crystal	symmetry	method	result
HfZrSeS5	Pm	r²SCAN+rVV10	avg. on-site spring constant k of Hf 228 N/m; avg. on-site spring constant k of Zr 234 N/m; avg. on-site spring constant k of Se 136 N/m; avg. on-site spring constant k of S 151 N/m
rhombohedral Ga4HgP4Se	R3m	r2SCAN	avg. on-site spring constant k of Hg 92 N/m; avg. on-site spring constant k of Ga 165 N/m; avg. on-site spring constant k of P 193 N/m; avg. on-site spring constant k of Se 127 N/m
trigonal Li2BaMgP2O8	P-3	r2SCAN	avg. on-site spring constant k of Li 67 N/m; avg. on-site spring constant k of Ba 129 N/m; avg. on-site spring constant k of Mg 145 N/m; avg. on-site spring constant k of P 1021 N/m; avg. on-site spring constant k of O 329 N/m
rhombohedral RhFeSr3O6	R-3c	r²SCAN+U	avg. on-site spring constant k of Sr 126 N/m; avg. on-site spring constant k of Fe 201 N/m; avg. on-site spring constant k of Rh 547 N/m; avg. on-site spring constant k of O 165 N/m